compound	symmetry	system	theory	remark	mean lattice thermal conductivity at 300 K by the Boltzmann equation in r2SCAN+U [W/(m K)]	lattice thermal conductivity in its worst direction at 300 K by the Boltzmann equation in r2SCAN+U [W/(m K)]	ratio of the best direction's lattice thermal conductivity to the worst's at 300 K by the Boltzmann equation in r2SCAN+U	mean lattice thermal conductivity in r2SCAN+U at 300 K in grains of 50 nm [W/(m K)]
lanthanum molybdenum oxide LaMoO₃	Pnma	temperature: 300, grain: 50	Boltzmann equation in r2SCAN+U	without scattering by spins	5.24	5.02	1.08	3.0